DFT results

Calculations on vacancy-mediated migration of potassium in cubic Ir (Fm3̄m) (substitutional on the Ir site, paired with V_Ir) with PBEsol on r²SCAN geometries (remark: the same calculation in r2SCAN missed its lab check on differences between solutes) yield an activation energy of diffusion with equilibrium vacancies of 3.82 eV and an activation energy of diffusion at a fixed vacancy concentration of 1.98 eV.

Calculations on heavily zinc-doped germanium (Fd-3m, 3.12% of sites substituted, 1.4×10²¹ cm⁻³) (neutral dopants arranged periodically, fixed undoped r2SCAN cell, without spin-orbit interaction, E_c evaluated at L) with HSE06 on r²SCAN geometries (remark: not checked against measurements) yield a shift on doping of the lowest level into which the valence band edge splits of -0.992 eV, a spectral weight of the lowest level into which the valence band edge splits of 9 %, a shift on doping of the second-lowest level into which the valence band edge splits of 0.355 eV and a spectral weight of the second-lowest level into which the valence band edge splits of 89 %.